Simulation summary

elpasolite Cs2KAlF6 [Fm-3m] by r2SCAN meta-GGA -> volume 17.4 Å³/atom